{"compound": "Ti dopant in an asymmetrical Σ9 [1-10] (111)/(-1-15) tilt grain boundary of FCC Cu", "system": "most open Cu substitutional site, solute coverage 1/1.00 nm⁻²", "method": "r²SCAN", "remark": "this method missed its lab check", "solute binding energy relative to a substitutional site in bulk Cu, negative if bound [eV]": -0.33}